Simulation summary

Li2TaNbO6 (R3), Hf substituting for Nb, 1 in 4 by RPBE -> net spin moment of the cell 1 μB, largest spin moment on one atom 0.106 μB
ZnCdC2O6 (R-3), neutral V_C defect, 40-atom host supercell by r²SCAN -> calculated widest gap near the Fermi level 1.833 eV, calculated gap between filled and empty levels 0.000 eV